Calculated properties

elemental rhodium [Fm-3m], Nb randomly substituted for Rh, 2.9 per 100 lattice sites by GGA-PBEsol => typical spacing from one niobium atom to the closest other niobium atom 4.18 Å, typical distance d(Nb–Rh) to the closest Rh atom 2.65 Å, typical spacing from one rhodium atom to the closest other rhodium atom 2.66 Å
NiAl [Pm-3m], randomly placed Nb atoms on Al sites, 11.8 per 100 lattice sites, or 24% of the Al sites, begun with parallel moments by GGA-PBEsol => typical spacing from one niobium atom to the closest other niobium atom 2.87 Å, typical distance d(Nb–Al) to the closest Al atom 2.86 Å, typical distance d(Nb–Ni) to the closest Ni atom 2.53 Å, typical spacing from one aluminum atom to the closest other aluminum atom 2.82 Å, typical distance d(Al–Ni) to the closest Ni atom 2.45 Å, typical spacing from one nickel atom to the closest other nickel atom 2.77 Å